Simulation summary

- Mg₃FeCl₈ (C2/m, no. 12): r2SCAN+U+rVV10 valence band effective density of states Nv at 300 K 1.3e+21 cm⁻³, E(VB) − E(VB−1) in the spin channel of the valence-band maximum 0.43 eV